First-principles data

compound  symmetry  system  method  remark  result
LiB$_2$C$_4$(010) surface  Amm2, orthorhombic  film 7.9 angstroms in thickness  PBEsol+D3  doubtful: it includes the strain energy of another functional's geometry  specific surface energy 4.0 J m⁻²
zinc-blende InSb  F-43m  (110) surface, 11.5 Å film  r²SCAN  -  mean nearest-neighbour (NN) spacing 2.826 Å; vertical distance between the film's topmost and bottommost nuclei 9.825 Å; smallest interatomic separation 2.807 Å